When Ir3Zn (R-3m, #166) is calculated with DFT-PBEsol, the volume per atom is 13.9 A^3/atom.

We ran DFT-r2SCAN on Nb48Si15P (P1, #1) and found that its mass density is 7.51 g/cc, its energy above the convex hull of competing phases is 8 meV/atom, its cohesive energy of the solid is 6.47 eV atom⁻¹ and its electronic density of states at the Fermi level N(E_F) is 0.60 per eV per atom.

When CuPt-ordered InGaP2 (R3m) is calculated with DFT-r2SCAN, the modulus of rigidity is 43 GPa and the Young's modulus of elasticity is 108 GPa.

We ran the study of a defect (r2SCAN+rVV10, along one configuration coordinate) on Bi on Se's site in W3MoSe8 (P-6m2) and found that its defect luminescence FWHM at 300 K is 0.14 eV.

We ran DFT-r2SCAN on LiSiB (F-43m) (temperature: 300, carriers: electrons, doping: 19) and found that its μ_e (AMSET, 300 K, second-best axis) is 1287 cm²/(V s), its fraction of electron scattering due to polar phonons in the pure crystal at 300 K is 31 %, its inverse electron lifetime due to polar phonons in the impurity-free crystal at 300 K is 1.5 per ps, its AMSET carrier mobility at an n-type doping level of 10¹⁹ cm⁻³ and T = 300 K is 373 cm²/(V s), its AMSET n-type conductivity at 300 K for n = 10¹⁹ cm⁻³ is 598 S/cm and its n-type PF_max at 300 K (AMSET, best axis) is 45.4 μW/(cm K²).

We ran DFT-r2SCAN on the (021) surface of YMg10Ag2 (Fmmm) and found that its surface energy per unit area is 0.93 J/m2.

When Pb7Sn8NbTe16 (Cm, #8) is calculated with r2SCANh, the theoretical bandgap energy is 0.46 eV.

We ran DFT-r2SCAN on a (0001)-oriented surface of Fe4RhGa2 (R-3m, #166) and found that its work function is 4.61 eV.